DFT results

## orthorhombic Sr2Cu3O5 (Cmmm)
LDA results
remark: doubtful: it includes the strain energy of another functional's geometry
formation energy: -1.83 eV/atom

## monoclinic BeCdHgS3 (Cm)
r2SCAN results
formation energy: -0.69 eV/atom

## Fe4CoBi4 (I4/m)
r2SCAN results
formation energy: 0.21 eV/atom

## alpha-P3N5 (C2/c)
PET-MAD-S 1.6 (machine-learned potential) results
formation energy: -0.44 eV/atom
measured: P3N5 (phase not stated): formation enthalpy -71.4 kcal/mol, or -0.387 eV/atom (relative to white phosphorus)

## tetragonal Ta2Co2AlSb (I-42d)
vdW-DF2 results
formation energy: -0.32 eV/atom

## tetragonal NbSn2 (I4/mcm)
r2SCAN results
formation energy: -0.07 eV/atom

## Mg2Ge2S3Se (C2/m)
SevenNet-0 (machine-learned potential) results
formation energy: -0.75 eV/atom

## tetragonal Rb2SnH5F (I4mm)
AM05 results
formation energy: -0.56 eV/atom